Computed values

- CdMgO<sub>2</sub> in R-3m, (10-10) face, thickness t = 4.5 Å: PBEsol surface energy γ 1.6 J/m²